According to LDA, TeSe2 (space group P1) has a mixing energy relative to Te and Se in the P3121 structure of -25.07 meV per atom.
At the PBEsol level, the AuTeI(001) surface (space group P2<sub>1</sub>/c) (d<sub>slab</sub> = 7.1 Å) shows a γ<sub>surf</sub> of 0.20 J/m2.
At the HSE06@PBE level, a phosphorus atom occupying an arsenic lattice site (PAs) in NbAs (space group I4<sub>1</sub>md) (on 1 of 18 sublattice sites) shows a calculated energy of the lowest unoccupied state relative to the highest occupied state of 0.085 eV.
According to RPBE, the Ta<sub>6</sub>Mo(001) surface (space group C2/m) (d<sub>slab</sub> = 21.7 Å) (remark: doubtful: it includes the strain energy of another functional's geometry) has a γ<sub>surf</sub> of 2.76 J/m2.
According to PBEsol+D3, the (0001) surface of corundum-type In2O3 (space group R-3c) (4.8 Å film) has an E<sub>vac</sub> − E<sub>CBM</sub> of 4.50 eV. Measurements on In2O3 (Ia-3) find an electron affinity of 4.45 eV.
At the PBEsol level, the In<sub>2</sub>NP(11-20) surface (space group R3m) (d<sub>slab</sub> = 7.6 Å) shows an average nearest-neighbor distance ⟨d<sub>NN</sub>⟩ of 2.217 Å, a slab thickness between the outermost nuclei of 6.881 Å and a smallest interatomic separation of 2.084 Å.
According to PET-OMAD-S (machine-learned potential), the Ga<sub>2</sub>AsCl(100) surface (space group Pmn2<sub>1</sub>) (d<sub>slab</sub> = 8.0 Å) has a γ<sub>surf</sub> of 0.20 J/m2.
According to MACE-MPA-0 (machine-learned potential), the Pt<sub>2</sub>CuZn(110) surface (space group Fm-3m) (d<sub>slab</sub> = 8.5 Å) has a γ<sub>surf</sub> of 1.31 J/m2.